First-principles data

1. 5-layer stack of BN in Ab Ca Ab Bc Cb stacking, stacking notation starts at the bottom, capitals mark anions: r²SCAN+rVV10 (remark: not checked against measurements) average electrostatic potential at the atoms of layer 2 relative to those of layer 1 (layers numbered from the bottom) -90.4 mV, charge transfer (CT) in electrons from lower layer 1 to upper layer 2 2.99 ×10¹² cm⁻², average electrostatic potential at the atoms of layer 3 relative to those of layer 2 (layers numbered from the bottom) 122.4 mV, charge transfer (CT) in electrons from lower layer 2 to upper layer 3 -3.26 ×10¹² cm⁻², average electrostatic potential at the atoms of layer 4 relative to those of layer 3 (layers numbered from the bottom) 121.5 mV, charge transfer (CT) in electrons from lower layer 3 to upper layer 4 -3.22 ×10¹² cm⁻²
2. WS2 (4 ML, layer sequence AbA BcB CbC BaB), stacking notation starts at the bottom, capitals mark anions: HSE06 on r²SCAN+rVV10 geometries (remark: not checked against measurements) average electrostatic potential at the atoms of layer 2 relative to those of layer 1 (layers numbered from the bottom) -42.2 mV, average electrostatic potential at the atoms of layer 3 relative to those of layer 2 (layers numbered from the bottom) -0.3 mV, average electrostatic potential at the atoms of layer 4 relative to those of layer 3 (layers numbered from the bottom) -54.0 mV
3. vdW stack of 6 WSe2 monolayers in AbA/BcB/CaC/AbA/BcB/CaC registry, stacking notation starts at the bottom, capitals mark anions: optB86b-vdW (remark: not checked against measurements) average electrostatic potential at the atoms of layer 2 relative to those of layer 1 (layers numbered from the bottom) -41.1 mV, average electrostatic potential at the atoms of layer 3 relative to those of layer 2 (layers numbered from the bottom) -50.8 mV, average electrostatic potential at the atoms of layer 4 relative to those of layer 3 (layers numbered from the bottom) -50.7 mV, average electrostatic potential at the atoms of layer 5 relative to those of layer 4 (layers numbered from the bottom) -50.9 mV, average electrostatic potential at the atoms of layer 6 relative to those of layer 5 (layers numbered from the bottom) -58.6 mV
4. 3-layer stack of WSi2N4 in AbBcBbA BcCaCcB AbBcBbA stacking, stacking notation starts at the bottom, capitals mark anions: rev-vdW-DF2 with spin-orbit coupling (remark: not checked against measurements) average electrostatic potential at the atoms of layer 2 relative to those of layer 1 (layers numbered from the bottom) 137.1 mV, average electrostatic potential at the atoms of layer 3 relative to those of layer 2 (layers numbered from the bottom) -137.1 mV
5. 4-layer stack of GaSe in AbbA BccB AbbA BccB stacking, stacking notation starts at the bottom, capitals mark anions: LDA (remark: not checked against measurements) average electrostatic potential at the atoms of layer 2 relative to those of layer 1 (layers numbered from the bottom) -23.0 mV, average electrostatic potential at the atoms of layer 3 relative to those of layer 2 (layers numbered from the bottom) 34.1 mV, average electrostatic potential at the atoms of layer 4 relative to those of layer 3 (layers numbered from the bottom) -43.1 mV
6. 4-layer stack of H-MoTe2 in AbA CaC AcA CbC stacking, stacking notation starts at the bottom, capitals mark anions: LDA (remark: not checked against measurements) average electrostatic potential at the atoms of layer 2 relative to those of layer 1 (layers numbered from the bottom) 77.3 mV, average electrostatic potential at the atoms of layer 3 relative to those of layer 2 (layers numbered from the bottom) 0.0 mV, average electrostatic potential at the atoms of layer 4 relative to those of layer 3 (layers numbered from the bottom) -77.3 mV
7. stack of α-In2Se3-type In2S3 (fourfold side down), α-In2Se3-type In2S3 (fourfold side down) and α-In2Se3-type In2S3 (fourfold side up) (bottom to top) in AbBcA BcCaB CbAaC stacking, stacking notation starts at the bottom, capitals mark anions: optB86b-vdW (remark: not checked against measurements; rough, as the gap is nearly or fully closed) average electrostatic potential at the atoms of layer 2 relative to those of layer 1 (layers numbered from the bottom) -1150.4 mV, average electrostatic potential at the atoms of layer 3 relative to those of layer 2 (layers numbered from the bottom) 91.2 mV
8. 4-layer stack of InSe in AbbA CaaC AccA CbbC stacking, stacking notation starts at the bottom, capitals mark anions: optB86b-vdW (remark: not checked against measurements) average electrostatic potential at the atoms of layer 2 relative to those of layer 1 (layers numbered from the bottom) 27.8 mV, average electrostatic potential at the atoms of layer 3 relative to those of layer 2 (layers numbered from the bottom) 0.0 mV, average electrostatic potential at the atoms of layer 4 relative to those of layer 3 (layers numbered from the bottom) -27.7 mV
9. a 4-layer stack of MoS2 in AbA CaC AcA CbC stacking, sites lettered from the bottom, anions in capitals: rev-vdW-DF2 (remark: not checked against measurements) average electrostatic potential at the atoms of layer 2 relative to those of layer 1 (layers numbered from the bottom) 69.9 mV, average electrostatic potential at the atoms of layer 3 relative to those of layer 2 (layers numbered from the bottom) 0.0 mV, average electrostatic potential at the atoms of layer 4 relative to those of layer 3 (layers numbered from the bottom) -69.9 mV
10. 3-layer stack of MoSi2N4 in AbBcBbA BcCaCcB CaAbAaC stacking, stacking notation starts at the bottom, capitals mark anions: r²SCAN+rVV10 (remark: not checked against measurements) average electrostatic potential at the atoms of layer 2 relative to those of layer 1 (layers numbered from the bottom) 132.4 mV, charge transfer (CT) in electrons from lower layer 1 to upper layer 2 -2.62 ×10¹² cm⁻², average electrostatic potential at the atoms of layer 3 relative to those of layer 2 (layers numbered from the bottom) 125.2 mV, charge transfer (CT) in electrons from lower layer 2 to upper layer 3 -2.63 ×10¹² cm⁻²
11. a stack of α-In2Se3 (fourfold side up), α-In2Se3 (fourfold side down) and α-In2Se3 (fourfold side down) (bottom to top) in AcBbA BaAcB AbBcA stacking, sites lettered from the bottom, anions in capitals: r²SCAN+rVV10 (remark: not checked against measurements; rough, as the gap is nearly or fully closed) average electrostatic potential at the atoms of layer 2 relative to those of layer 1 (layers numbered from the bottom) 149.5 mV, charge transfer (CT) in electrons from lower layer 1 to upper layer 2 -2.99 ×10¹² cm⁻², average electrostatic potential at the atoms of layer 3 relative to those of layer 2 (layers numbered from the bottom) -1020.5 mV, charge transfer (CT) in electrons from lower layer 2 to upper layer 3 -8.42 ×10¹² cm⁻²
12. stack of α-In2Se3-type Ga2Se3 (fourfold side up), α-In2Se3-type Ga2Se3 (fourfold side down) and α-In2Se3-type Ga2Se3 (fourfold side up) (bottom to top) in AcBbA BcCaB CbAaC stacking, stacking notation starts at the bottom, capitals mark anions: rev-vdW-DF2 with spin-orbit coupling (remark: not checked against measurements) average electrostatic potential at the atoms of layer 2 relative to those of layer 1 (layers numbered from the bottom) -14.6 mV, average electrostatic potential at the atoms of layer 3 relative to those of layer 2 (layers numbered from the bottom) 51.6 mV
13. a 3-layer stack of GaS in AbbA CaaC AbbA stacking, sites lettered from the bottom, anions in capitals: r²SCAN+rVV10 (remark: not checked against measurements) average electrostatic potential at the atoms of layer 2 relative to those of layer 1 (layers numbered from the bottom) 16.5 mV, charge transfer (CT) in electrons from lower layer 1 to upper layer 2 -0.54 ×10¹² cm⁻², average electrostatic potential at the atoms of layer 3 relative to those of layer 2 (layers numbered from the bottom) -16.5 mV, charge transfer (CT) in electrons from lower layer 2 to upper layer 3 0.54 ×10¹² cm⁻²
14. a 4-layer stack of MoSe2 in AbA CaC BcB CbC stacking, sites lettered from the bottom, anions in capitals: optB86b-vdW (remark: not checked against measurements) average electrostatic potential at the atoms of layer 2 relative to those of layer 1 (layers numbered from the bottom) 60.1 mV, average electrostatic potential at the atoms of layer 3 relative to those of layer 2 (layers numbered from the bottom) 50.9 mV, average electrostatic potential at the atoms of layer 4 relative to those of layer 3 (layers numbered from the bottom) -8.3 mV